{"formula": "theta-tantalum nitride", "case": "(10-10) plane strained biaxially by -1.2%", "expt.": "unstrained TaN (ε, hexagonal, P-62m): band gap 0 eV (a metal, no gap)", "xc": "DFT-LDA", "computed band gap [eV]": 0.00}
{"formula": "triclinic Fe4As3PSe4", "sg": "P-1, no. 2", "case": "P-1-ordered, unlike-pair fraction 40%", "xc": "HSE06 hybrid DFT", "computed band gap [eV]": 1.20}
{"formula": "tetragonal LiSr2CuO4", "sg": "P4/mmm, no. 123", "xc": "N12", "computed band gap [eV]": 0.15}
{"formula": "orthorhombic MoIrSi", "sg": "Pnma, no. 62", "xc": "HSE06 hybrid DFT", "computed band gap [eV]": 0.00}
{"formula": "trigonal HfSn2SSe5", "sg": "P3m1, no. 156", "xc": "B1WC", "computed band gap [eV]": 1.46}
{"formula": "cubic Ag3TlZrS4", "sg": "P-43m, no. 215", "case": "(001) plane strained biaxially by +1%", "xc": "DD-PBE0", "computed band gap [eV]": 3.05}
{"formula": "CsKNa2Te2", "sg": "P4mm", "xc": "HSE06 hybrid DFT", "computed band gap [eV]": 2.67}
{"formula": "monoclinic LuAgSSe", "sg": "C2/m, no. 12", "xc": "HSE06 hybrid DFT", "computed band gap [eV]": 2.67}
{"formula": "monoclinic Ge5Se7", "sg": "C2/m, no. 12", "case": "+2% axial strain in the [100] direction", "xc": "r2SCAN meta-GGA", "computed band gap [eV]": 0.00}
{"formula": "cubic LuCu6S8", "sg": "Fm-3m, no. 225", "xc": "DFT (PBEsol)", "computed band gap [eV]": 0.00}
{"formula": "monoclinic PtTlSe", "sg": "C2/m, no. 12", "xc": "HSE06 hybrid DFT", "computed band gap [eV]": 0.00}
{"formula": "TlSe-type In0.5Ga0.5Se", "xc": "optPBE-vdW", "remark": "doubtful: so small a gap may close between the k-points", "computed band gap [eV]": 0.05}